Calculated properties

We ran r2SCAN on TaNbO2N2 (C2/m) and found that its average Ta Bader charge is 2.91 e, its average Nb Bader charge is 2.62 e, its average O Bader charge is -1.22 e and its average N Bader charge is -1.54 e.